Simulation summary

crystal	space group	theory	result
Li8Sm7Ge10	Cmmm	r²SCAN	elastic constant C44 56.3 GPa; elastic constant C55 69.5 GPa; elastic constant C66 43.0 GPa
La2Ir4InAs3	P-4m2, tetragonal	r²SCAN	In 5s orbital occupancy per atom 1.1; indium 5s band centre (filled states only, Fermi level at zero) -6.25 eV; In 5p orbital occupancy per atom 1.9; As 4s orbital occupancy per atom 1.5; arsenic 4s band centre (filled states only, Fermi level at zero) -12.22 eV; As 4p orbital occupancy per atom 3.4